GGA-PBEsol gives MgZrN2 [No. 166] (under biaxial strain of -3% in the (0001) plane) (remark: doubtful: two programs disagree under PBEsol) a c-axis κ_lat at 300 K of 17.02 W m⁻¹ K⁻¹.